First-principles data

According to MACE-MPA-0 (machine-learned potential), a sheet of GaSe (in-plane strain: +0.8%, biaxial) has an E_strain of 1.110 meV per atom and an average in-plane stress (tensile positive) of 0.693 N/m.
At the DFT (LDA) level, a sheet of GeS (-1.2% uniaxial strain in its plane, at right angles to a shortest lattice vector) shows an E_strain of 0.179 meV per atom and a uniaxial stress as force per unit width (positive for tension) of -0.124 N/m.
At the AM05 level, a sheet of WSSe (in-plane strain: +3%, biaxial) shows an E_strain of 26.27 meV per atom and an average in-plane stress (tensile positive) of 4.411 N/m.
According to PBE+D3, Mg3PAs [No. 25] ((001) biaxial strain, ε = +2%) has an E_strain of 6.666 meV per atom and an average of the two in-plane principal stresses (tension taken as positive) of 2.192 GPa.
At the MACE-MPA-0 (machine-learned potential) level, CoNi4Si10 [I4/m] (-1% biaxial strain in the (001) plane) shows an E_strain of 1.573 meV per atom and an average of the two in-plane principal stresses (tension taken as positive) of -1.901 GPa.
At the PET-OMAD-S (machine-learned potential) level, HfTi3Si4 [No. 6] ((001)-plane biaxial strain: +1.5%, cell clamped out of plane) shows an E_strain of 7.279 meV per atom and an average of the two in-plane principal stresses (tension taken as positive) of 4.976 GPa.
At the DFT (PBEsol) level, Tl3Br2I [P-6m2] (+1% uniaxial strain along [0001]) shows an E_strain of 0.197 meV per atom and a longitudinal stress in uniaxial tension (+) or compression (−) of 0.161 GPa.
According to MACE-MPA-0 (machine-learned potential), Ti3Cu2Al2 [I4mm] (-3% biaxial strain in the (001) plane) has an E_strain of 11.80 meV per atom and an average of the two in-plane principal stresses (tension taken as positive) of -4.104 GPa.